With r²SCAN, we obtain for the (331) surface of UNi4Zn [F-43m] a surface energy σ of 2.03 J/m^2.

Calculations on a B2 GaNi(211) slab [#221] (no spin) with DFT-LDA yield a surface energy σ of 1.57 J/m^2.

Calculations on the (11-20) surface of nickeline (NiAs) [P63/mmc] (no spin) with GGA-PBEsol yield an electron work function of 4.89 eV.

Calculations on AlZnPS [#160] with HSE yield a computed band-gap energy of 1.49 eV.

With r2SCAN+U, we obtain for KLi₃FeC₆O₁₂ [#167] (remark: the magnetic order is undecided) a magnetic moment per atom of 0.17 μB/atom.

With HSE, we obtain for AuAg₂SbS₄ [#121] an E_form of -0.10 eV per atom.

With r²SCAN, we obtain for PtCuGe24Si32P6 [P1] an E_form of 0.01 eV per atom.

With r²SCAN, we obtain for Ni₂₇VSi₂₆ [#221] (no spin) a mean atomic volume of 11.0 A^3/atom.